- Hf2ZrCu (space group P4/mmm): DFT-r2SCAN average DOS within approximately ±0.2 eV of the Fermi level 0.768 states/eV per atom, ⟨v$_{F}$⟩ 2.805 10⁵ m/s, ħω_p (directional average) 3.078 eV, bare in-plane plasma frequency ω$_{p}$,ab 3.440 eV, intraband plasma energy for polarisation parallel to the c axis 2.182 eV, directionally averaged resistivity–mean free path product 19.27 10⁻¹⁶ Ω m²
- Hf$_{3}$NbC$_{2}$N$_{2}$ (space group P4/mmm): DFT (LDA) average DOS within approximately ±0.2 eV of the Fermi level 0.297 states/eV per atom